DFT results

Q: What does hybrid DFT (HSE06) give for Ga4Al2O9 (space group C2/m)?
A: The calculated direct gap E_g^dir is 4.61 eV, the calculated energy gap including spin-orbit interaction is 4.41 eV, the crystallographic density D_x is 5.21 g/cc and the energy relative to competing phases is 15 meV per atom.

Task: estimate the hybrid DFT (HSE06) result for Cs3Al2H3F6 (space group P6_3/m).
Answer: calculated direct gap E_g^dir 4.82 eV

Q: What does hybrid DFT (HSE06) give for Na2GeO3 (space group Cmc21)?
A: The calculated direct gap E_g^dir is 5.16 eV and the calculated energy gap including spin-orbit interaction is 4.92 eV.

Task: estimate the hybrid DFT (HSE06) result for Ba3Sr3ScInIr2O12 (space group R32).
Answer: calculated direct gap E_g^dir 2.98 eV and calculated energy gap including spin-orbit interaction 2.74 eV

Task: estimate the hybrid DFT (HSE06) result for Li8Sr2Al2Sb2Se5 (space group R-3m).
Answer: calculated direct gap E_g^dir 2.24 eV and calculated energy gap including spin-orbit interaction 1.51 eV

Task: estimate the hybrid DFT (HSE06) result for ordered HfGe0.5Si0.5O4 (space group I-4).
Answer: calculated direct gap E_g^dir 6.65 eV

Q: What does hybrid DFT (HSE06) give for KAlP2 (space group P2_12_12_1)?
A: The calculated direct gap E_g^dir is 2.49 eV, the crystallographic density D_x is 2.10 g/cc and the energy relative to competing phases is 24 meV per atom.

Q: What does hybrid DFT (HSE06) give for BeGaAlSiN4 (space group I-4)?
A: The calculated direct gap E_g^dir is 4.60 eV.